First-principles data

| Compound | Space group | System | Method | Remark | Result |
|---|---|---|---|---|---|
| HfZr3Si4S4 | I4mm | - | SCAN | - | calculated band gap Eg 0.00 eV |
| Cs₂S₃ | Cmc2₁ | - | MACE-MPA-0+D3(BJ) (machine-learned potential) | - | enthalpy of formation -0.97 eV atom⁻¹ |
| Ge3Hf3N8 | R3 | - | HSE06@PBE | - | calculated lowest direct band-gap energy E_dir 2.323 eV |
| Pb₃ZrSn₂O₉ | Cmmm | lattice parameters set to Pb₃ZrTi₂O₉ values | DFT-PBEsol | - | direction-averaged hole mass mh (harmonic mean) 0.510 m_0 |
| ordered W₀.₂₅Mo₀.₇₅N | P6₃mc | - | DFT-r2SCAN | - | volume per atom 10.1 A^3/atom |
| Ag₂CoP₂O₇ | C2/c | - | PBE+U | - | maximum site-projected spin moment 2.730 μB |
| Ba2ZrPbO6 | P4/mmm | - | DFT-PBE | without LO-TO splitting | top zone-centre optical mode 653 cm^-1 |
| zinc-blende ZnO | - | -1.5% (111) biaxial strain | DFT-PBEsol | - | lowest optical phonon frequency at Γ (imaginary shown as negative) 395.5 cm^-1 |